{"formula": "Zr5In3", "sg": "P63/mcm", "case": "neutral interstitial O (O_i), 32-atom cell, In-rich", "xc": "DFT-HSE06", "remark": "doubtful: it includes the strain energy of another functional's geometry", "E_f [eV]": -5.52}
{"formula": "Ag2Zn2TeO6", "sg": "C2/m", "xc": "MACE-MPA-0 (machine-learned potential)", "cell volume per atom [Å³ per atom]": 14.9}
{"formula": "K2PbMoWO8", "sg": "R3m", "xc": "DFT-HSE06", "harmonic mean of the directional hole effective masses [m0]": 1.069, "alloy formation enthalpy from the R-3m parent compounds K2PbMo2O8 and K2PbW2O8 [meV atom⁻¹]": -0.010}
{"formula": "Pd2InAl", "sg": "P4/mmm", "case": "(110) face, 17.3 Å film", "xc": "MVS", "vacuum work function [eV]": 4.60}
{"formula": "Cr8BC3", "sg": "C2", "xc": "DFT-r2SCAN", "enthalpy of formation [eV atom⁻¹]": 0.12}
{"formula": "MgSnF6", "sg": "R-3", "case": "substitutional Bi impurity at the Sn site (Bi_Sn), 1 in 4", "xc": "PET-OMat-S+D3(BJ) (machine-learned potential)", "substitutional energy [eV]": 2.68}
{"formula": "CdSbP", "sg": "C2", "case": "(100) face, 6.6 Å film", "xc": "r2SCAN+SOC", "remark": "doubtful: it includes the strain energy of another functional's geometry", "E_surf [J m-2]": 0.63}
{"formula": "Ti3Cu4", "sg": "I4/mmm", "case": "substitutional Bi impurity at the Ti site (Bi_Ti) (10-fold site), 1 in 15", "xc": "MACE-MPA-0 (machine-learned potential)", "substitutional energy [eV]": 1.82}
{"formula": "In3SbSe2", "sg": "I4/mmm", "case": "neutral In-on-Se antisite, 30-atom cell", "xc": "DFT-HSE06", "density of states within about 0.4 eV of the Fermi energy [states/eV per atom]": 0.239}
{"formula": "BaMgPt2Al", "sg": "I-4m2", "case": "(100) surface, 8.6 Å film", "xc": "DFT-PBEsol", "E_surf [J m-2]": 1.01}
{"formula": "CoPtNiSi3", "sg": "R3m", "case": "(11-20) face, 5.6 Å film", "xc": "r2SCAN+rVV10", "remark": "doubtful: the cells may differ in a second way, such as a distortion that only some of them made, so their differences needn't come from the stated change", "E_surf [J m-2]": 1.96}
{"formula": "Mg3Hg2ZnTe6", "sg": "P3m1", "xc": "DFT-r2SCAN", "unit cell dimension a [Å]": 4.557, "unit-cell edge length c [Å]": 22.33}
{"formula": "Sc3GeN", "sg": "P4/mbm", "xc": "PET-MAD-S 1.6 (machine-learned potential)", "lowest q = 0 optical phonon frequency ν_opt (minus sign if imaginary) [cm⁻¹]": 93.20}
{"formula": "Ag6Zn6Sn", "sg": "C2/m", "case": "substitutional Mg impurity at the Zn site (Mg_Zn) (site 1 of 2), 1 in 12", "xc": "r2SCAN+SOC", "remark": "doubtful: it includes the strain energy of another functional's geometry", "substitutional energy [eV]": -0.09}
{"formula": "YNbSn", "sg": "P4/nmm", "case": "(100) face, 8.3 Å film", "xc": "DFT-PBEsol", "remark": "doubtful", "density of states within about 0.2 eV of the Fermi energy [states/eV per atom]": 0.856}
{"formula": "fluorite-type PtIn2", "case": "substitutional W impurity at the In site (W_In), 1 in 16", "xc": "DFT-HSE06", "substitutional energy [eV]": 2.93}